Simulation summary

(212) boundary between twin-related grains of MnP-type NiSi / r²SCAN / shortest Ni–Ni interatomic distance: 2.32 Å / smallest distance between an nickel atom and any silicon atom: 2.17 Å / shortest Si–Si interatomic distance: 2.44 Å
Σ3 (112)[1-10] symmetric tilt grain boundary in fluorite NiSi2 / r²SCAN / shortest Ni–Ni interatomic distance: 2.53 Å / smallest distance between an nickel atom and any silicon atom: 2.27 Å / shortest Si–Si interatomic distance: 2.40 Å